Calculated properties

Task: estimate the LDA result for AlLaGe in P-6m2, No. 187.
Answer: formation energy per atom -0.74 eV atom⁻¹

Q: What does SOGGA give for In2AgIr in Pmmm, No. 47?
A: The formation energy per atom is -0.01 eV atom⁻¹.